First-principles data

At the BEEF-vdW on rev-vdW-DF2 geometries level, an ordered monolayer of the phosphonic acid C6H7O3P (R-PO(OH)2 → RPO3H* + ½ H2, R = phenyl) on bare Ir(111) (5.24 molecules per nm², 2 per cell) (remark: not checked against measurements) shows a substrate workfunction (WF) before SAM deposition of 5.71 eV.
According to LC-ωPBE-D3(BJ)/SMD//B3LYP-D4 with no outer waters, the aqueous conversion of [Te(C6H4O2)(OH)2] (seesaw, singlet, ligand bound by 2 phenolic O) to [Te(C6H4O2)(OH)2(H2O)] (square pyramidal, singlet, ligand bound by 2 phenolic O) (balanced by liquid water; ligand, in any protonation state: catecholate) (remark: not checked against measurements) has a standard Gibbs energy difference (products − reactants) at 25 °C of 10.8 kJ mol⁻¹.
At the one-shot HSE06 on r2SCAN+rVV10 orbitals and geometries level, an m-Hf0.5Zr0.5O2 (010) slab in vacuum (P21/c, 6 cation layers) (Hf and Zr ordered in alternating planes, 2 × (O → 2 F) per face per 27 Å² surface cell) (remark: not checked against measurements) shows a Δ(E_vac − E_VBM) relative to the bare film (bulk VBM, mean of the two faces) of 0.47 eV.
At the r²SCAN level, a substrate-free layer, 1.91 nm thick, parallel to the (10-10) plane of Re [#194] (16 atomic layers thick, Re termination on both sides, each cut 0.80 Å above the adjacent plane, at 300 K, current ∥ [1-210], atomic-sphere projection) shows a ballistic conductance projected onto layer 7 from the top, normalized to the total of 6.0 % and a ballistic conductance projected onto layer 8 from the top, normalized to the total of 5.6 %.
According to PBEsol, W at the coincidence-site interface formed by joining Rh(111) to Ti(0001) (one solute per 1.00 nm² of interface, lattice-matched at 16:13 surface cells with a 13.9° twist, mismatch strain of 1.6% and 1.6% taken up by Ti) (remark: the same calculation in r2SCAN missed its lab check; an idealized interface, with no sites tried inside the Ti; the conductor would break within itself first) has a Rice-Wang change in work of separation per solute atom, solute on the Ti fracture surface (negative if embrittling) of 3.29 eV.
At the r²SCAN level, an In atom (bonded to 4 O; 3.34 Å from the defect) at an O vacancy (charge +2; the missing O was bonded to 3 Ga; nearest metals Ga at 2.3 Å, Ga at 2.3 Å, Ga at 2.9 Å, Zn at 3.0 Å and Ga at 3.0 Å) in amorphous In-Ga-Zn-O (In:Ga:Zn = 1:4:1) (remark: such values missed their lab check, which had only other elements; a learned potential made the glass; includes a lasting rearrangement of the glass) shows a nuclear quadrupole interaction constant C_Q(¹¹⁵In) of -179 MHz and a η_Q of 0.55.
According to r²SCAN, gallium-site iridium in zinc-blende GaP (spin state with total moment 0 μB for defect charge 0 and 1 μB for defect charge -1, metastable form of the defect at charge -1) (remark: the spin is unsure) has a mass-weighted structural difference ΔQ = (Σ m_i ΔR_i²)^½ between charge states 0 and -1 of 2.54 amu^½ Å and a largest single-atom relaxation between charge states 0 and -1 of 0.11 Å.
According to DD-PBE0 on HSE06 geometries, interstitial N next to interstitial N in wurtzite AlN [P63mc] (charge -1, spin 1/2, about C1 symmetry) has a sum of Al atomic spin populations of 0.08 electrons and a sum of N atomic spin populations of 0.92 electrons.
At the PBEsol level, hydrogen atom occupying an interstitial hole at the (11-22) twin grain boundary in WC-type TaN (solute coverage of one atom per 0.84 nm²) (remark: not checked against measurements) shows a Rice-Wang change in work of separation per solute atom, solute at its most stable site on either fracture surface (negative if embrittling) of -0.58 eV.
According to rev-vdW-DF2, the reaction SiH3N(CH3)2* → SiH2N(CH3)2* + H* on Ni/Si-terminated NiSi(111) precovered with 1.9 dmap per nm² (1.54 nm² cell, dmap: 1-dimethylamino-2-propoxide) (remark: this method missed its lab check on clean surfaces' barriers; the layer has a lower arrangement that the search missed; any barrier to entering the layer is left out) has an E_TS relative to the gas-phase reactant of -0.89 eV.
At the RPBE level, a carbon dangling bond with three silicon back bonds near the interface between SiO2 and the polar surfaces of 4H-SiC (0.8 Å into the 4H-SiC from interface 2, the C face, (000-1), of 4H-SiC against SiO2, total charge 0, reaction: C-H + HCl → C-Cl + H2) (remark: one path at one site in one model; an end point may not be fully relaxed; the products have a lower arrangement; not checked against measurements) shows an E_a,rev of 1.43 eV.
According to r²SCAN, a Zn atom (bonded to 4 O; 2.80 Å from the defect) at interstitial H (charge -1; as a hydroxyl; nearest metals Ga at 2.4 Å, Ga at 2.6 Å, Ga at 2.6 Å, Zn at 2.7 Å and Zn at 2.8 Å) in amorphous In-Ga-Zn-O (In:Ga:Zn = 1:1:4) (remark: such values missed their lab check; a learned potential made the glass; it may ionize in a larger cell; metals trap two of the electrons, and in HSE06 such forms are almost never as stable as charge +1; includes a lasting rearrangement of the glass) has a nuclear quadrupole coupling constant C_Q of ⁶⁷Zn of 23.5 MHz and a η_Q of 0.43.
According to HISS, a C dangling bond (backed by three C) near the SiO2/diamond(111) interface (0.7 Å into the diamond from interface 1, total charge 0, reaction: C• + H2 → C-H + H) (remark: one path at one site in one model; not checked against measurements) has an energy barrier from the initial state to the transition state of 0.61 eV, an E_a,rev of 0.66 eV and an energy change of the reaction (products minus reactants) of -0.05 eV.
According to RPBE on r2SCAN geometries, substitutional Ag on the W site in amorphous Ni55W45 (avg. over sites) (remark: the same calculation in r2SCAN missed its lab check; a learned potential made the glass; only 1 site gave a value; sites were chosen for an easy hop of the host's atom) has a vacancy-hop activation energy relative to W self-diffusion (migration barrier difference minus binding energy) of -0.98 eV.
According to r2SCAN molecular dynamics, one impact of a neutral 25 eV Ar atom on (0001) face of α-quartz SiO2 bearing 9.7 geminal Si–OH per nm², after 2.8 HF per nm² were added (0° incidence, aim 0.1 Å from the highest Si atom, line of flight 1.57 Å from H at +1.6 Å and 1.78 Å from O at +1.6 Å relative to the top, T_slab = 0 K) (remark: not checked against measurements; the total energy wasn't well conserved; one trajectory, not a mean) has a final translational energy E_f of scattered Ar of 0.77 eV, an energy ratio E_1/E_0 of the scattered Ar projectile of 3.1 %, a kinetic energy of the H2O (loose before the impact) ejected from the front (the lower of its 2 distinct values) of 0.11 eV, a kinetic energy of the H2O (loose before the impact) ejected from the front (the higher of its 2 distinct values) of 0.48 eV, a rotational and vibrational kinetic energy of the H2O (loose before the impact) ejected from the front (as it comes clear, the lower of its 2 distinct values) of 0.06 eV and a rotational and vibrational kinetic energy of the H2O (loose before the impact) ejected from the front (as it comes clear, the higher of its 2 distinct values) of 0.11 eV.
At the ωB97X-D3(BJ) level, the gas-phase ligand exchange Ta(CH3)3Cl2 + Zn(C2H5)2 → Ta(C2H5)(CH3)2Cl2 + Zn(C2H5)(CH3) shows a length of the new tantalum–carbon bond in the first reaction product of 2.14 Å, a Mayer bond order of the new Ta-C bond in the first product of 1.05, a net atomic charge of Ta in the first product by Hirshfeld partitioning of 0.66 e, an interatomic distance R(Zn-C) of the newly created bond in the second product of 1.94 Å, a Mayer's bond order for the new zinc-carbon bond in the second-listed product of 1.01 and a Hirshfeld atomic charge of Zn in the second reaction product of 0.48 e.
According to ωB97M-V/C-PCM//B3LYP-D4, the cleavage of the Ge–Ge bond in GeH2(GeH3)-GeH3 (Ge cluster model) by HF in aqueous solution (2 additional explicit water molecules, 1 M etchant, direct pathway without adduct formation) (remark: this method missed its lab check; ωB97M-V's barriers for Ge and SiGe are far above those from measured etch rates) has a ΔG‡ at 25 °C (maximum rise in G from the reactants or any prior minimum) of 199.7 kJ mol⁻¹ and a log10 of the per-bond transition state theory rate in s⁻¹ at 25 °C in 1 M etchant of -22.2.
At the LC-ωPBE-D3(BJ)/SMD//B3LYP-D4 level, the oxidation of the Ge–Ge bond in the germanium cluster model Ge(GeH3)2(OH)–GeH3 by peracetic acid in aqueous solution (oxidation by a one-step mechanism, 1 mol dm⁻³ etchant, 3 explicit water molecules added) (remark: this method missed its lab check; the change with temperature is unreliable; ωB97M-V's barriers for Ge and SiGe are far above those from measured etch rates) shows a log10 of the per-bond transition state theory rate in s⁻¹ at 80 °C in 1 M etchant of -9.5.
According to HSE06, Mg on Ga's site next to Zn on Ga's site in wurtzite GaN [P63mc] (charge 0, spin 1, about Cs symmetry, nucleus: Ga with 4 N at 1.92 to 1.95 Å, 1.92 Å from the atom with the most spin, mean of 2 alike) (remark: probably depends on the cell's size; the isotropic part lacks core polarization) has an isotropic hf interaction constant a of ⁶⁹Ga of -53.1 MHz and a ⁶⁹Ga anisotropic hyperfine parameter b (A∥ = a + 2b) of -0.43 MHz.
At the r2SCAN+rVV10 level, HfO2:La (Pca2₁, La on 6.25% of cation sites, 1.56% of O sites vacant for charge balance), dopants filling adjacent (010) cation planes in turn (0 GPa, relaxed Hf30La2O63 supercell, single domain, 1-axis on the long axis, 3-axis on the polarization vector as defined from cubic fluorite) (remark: not checked against measurements) shows a piezo coefficient d33 of -3.0 pm/V, a piezo coefficient d31 of -3.7 pm/V, a piezo coefficient d32 of -1.6 pm/V, a piezo coefficient d15 of -4.4 pm/V, a piezo coefficient d24 of 6.1 pm/V and an effective piezoelectric coefficient d33,f of a clamped film along c of -4.61 pm/V.
According to LDA, the tetragonal (P42/nmc) phase of Hf0.5Zr0.5O2 doped with Ba on 3.12% of cation sites, with 1.56% of the O sites vacant for charge compensation (Zr16Hf15BaO63 SQS supercell, one configuration, matched to the polar phase's (001) plane at 0% biaxial strain, own lowest-energy orientation) (remark: the same calculation in r2SCAN+rVV10 missed its lab check; the tetragonal cell is distorted, and is tetragonal only on average) has a total energy relative to the ferroelectric orthorhombic (Pca2_1) film of 48.2 meV per formula unit.
According to HSE06, Rh on Hf's site in monoclinic HfO2 [P21/c] (charge 0, spin 1/2, about C1 symmetry, nucleus: O with 1 Rh at 2.09 Å and 3 Hf at 2.17 to 2.27 Å, 2.09 Å from the atom with the most spin) has an isotropic part of the ¹⁷O hyperfine tensor of -13.7 MHz, an electron–nuclear dipolar coupling constant T for ¹⁷O (A∥ = A_iso + 2T) of -8.61 MHz, a quadrupolar coupling constant χ of oxygen-17 of -4.10 MHz, a quadrupolar asymmetry parameter η_Q of 0.29, a net spin within the atom's Voronoi cell of 0.047 electrons and a s contribution to the site's PAW-sphere spin magnetisation of 0.002 electrons.
According to r2SCAN with half a core hole, an O atom (neighbours In at 2.17 Å (which has 6 O), In at 2.18 Å (6 O), In at 2.29 Å (6 O), In at 2.37 Å (6 O)) in In2O3 in the amorphous phase (melt-quench model no. 5, without defects, 1 eV smearing, energy calibration from the experimental ZnO peak position) (remark: not checked against measurements; a learned potential made the glass) has an oxygen K-edge photoabsorption cross section at peak 1 of 2 of 1.08 Mb and a cross section at the 2nd of 2 maxima in the O K-edge NEXAFS of 1.08 Mb.
According to HSE06-D3(BJ)//r2SCAN+rVV10 with a CCSD(T) cluster correction, the etch step (*N)2(*NH)SiF + HF(g) → (*N)(*NH)SiF2 + *NH (HF breaking the Si-N back bond (to *N), with a neighbouring group of the surface as the proton's relay) on β-Si3N4(0001) with 6.0 OH and 6.0 NH per nm² (1.50 nm² cell) (remark: r2SCAN+rVV10 missed its lab check on barriers; a higher saddle may lie on the way; a lower path may exist; the surface is metastable, as it has a lower form) has an activation barrier relative to the adsorbed reactants of 2.29 eV, a transition-state energy relative to the separated reactants of 1.78 eV and an E_a,rev of 1.51 eV.